Simulation summary

PBE gives Ru2Si (#189) (on the lattice of Pd2Si) a net magnetic moment of 0.10 μB per atom.
PBEsol predicts that NiAg (I41/amd) has a net magnetic moment of 0.12 μB per atom.